DFT results

Task: estimate the r2SCAN+rVV10 result for the etch step (*O)2SiF2 + HF(g) + HF(g) → (*O)SiF3 + *OH + HF(g) (HF breaking the Si-O back bond, with a second HF as the proton's relay) on amorphous SiO2 with 4.1 F per nm² (at the Si that starts bonded to F at 1.56, F at 1.58, O at 1.60 and O at 1.61 Å, whose 1.61 Å bond breaks, 1.45 nm² cell) (remark: one edge is a state of the slab's back; one patch of a glass that a learned potential made; one site of one small amorphous model; the surface is metastable, as it has a lower form).
Answer: vacuum-referenced highest occupied eigenvalue of the slab prior to the step -8.84 eV, E_LUMO (slab, before reaction, vs. vacuum) -2.35 eV and top of the slab's occupied states relative to vacuum at the end of the step, with any evolved gas removed -8.74 eV

Task: estimate the r2SCAN+rVV10 result for the reaction N-H* + AlMe2(OiPr) → N-AlMe(OiPr)* + CH4 (first ligand exchange) on NH₂/H-terminated Si(100)-(2×1) (one of each per dimer, all NH₂ on the same side of the dimer row) (1.18 nm² supercell) (remark: its k-points omit Γ, so the gap may be too wide).
Answer: position of the slab's highest filled level on the vacuum scale prior to the reaction step -4.54 eV, pre-reaction slab LUMO (vs. vacuum) -3.02 eV and highest occupied orbital energy E_HOMO of the reacted slab (vacuum level at zero, any gaseous product desorbed) -4.13 eV